DFT results

compound & symmetry & theory & remark & mixing energy relative to HfTi₂Nb₃N₆ and HfTi₂Nb₃C₆ in the C2/m structure [meV/atom] \\
\hline
HfTi₂Nb₃CN₅ & Cm, No. 8 & MACE-MPA-0 (machine-learned potential) & doubtful: the cell and its end members may not have kept one structure & -24.46 \\